Calculated properties

Formula, System, Method, Remark, "Ga 1s binding energy shift in the initial-state approximation, relative to the Ga mean in the pristine film [eV]", "Initial-state contribution to the Ga 1s binding energy shift, referenced to the same atom with no defect present [eV]"
amorphous Ga-Zn oxide (Ga:Zn = 1:1), "Ga atom (bonded to 4 O; 3.58 Å from the defect) at interstitial H (charge -1; as H on metal; nearest metals Zn at 1.7 Å, Zn at 1.8 Å, Ga at 2.5 Å, Zn at 3.1 Å and Ga at 3.3 Å)", r²SCAN, "not checked against measurements; a learned potential made the glass; usually not the lowest form at this charge; without the cell's charged background, about 0.2 eV higher per unit of positive charge; with the core hole its sign may differ", 0.30, -0.02